Crystal	Symmetry	Theory	Remark	Highest zone-center phonon [cm-1]
Lu4SnC2Sb	P-6m2, no. 187	DFT-r2SCAN	without LO-TO splitting	509